{"formula": "free-standing (100) slab of antipolar orthorhombic (Pbca) HfO2 with 8 cation layers", "case": "indices defined for lattice constants 10.0, 5.2, 5.0 Å, nothing adsorbed", "xc": "r²SCAN+rVV10", "remark": "not checked against measurements", "diagonal component of the surface stress tensor along the 5.04 Å cell edge (tension positive) [N/m]": -2.25, "in-plane surface stress normal to the 5.04 Å lattice vector (positive = tensile) [N/m]": 0.88, "magnitude of the shear component of the surface stress along the 5.04 Å axis [N/m]": 0.01}
{"formula": "a free-standing (001) film of 6 cation layers cut from polar orthorhombic (Pca21) Hf0.5Zr0.5O2", "case": "polar axis c, Hf and Zr in alternate planes, with 1 × (O replaced by N on the positive face and O replaced by F on the negative face) per 26 Å² cell", "xc": "r²SCAN+rVV10", "remark": "not checked against measurements", "diagonal component of the surface stress tensor along the 5.04 Å cell edge (tension positive) [N/m]": -0.35, "in-plane surface stress normal to the 5.04 Å lattice vector (positive = tensile) [N/m]": -1.35, "magnitude of the shear component of the surface stress along the 5.04 Å axis [N/m]": 0.32}